Task: estimate the r²SCAN+D3(BJ) result for ordered ZnSe<sub>0.75</sub>Te<sub>0.25</sub> in Pmm2.
Answer: volume 23.7 Å³/atom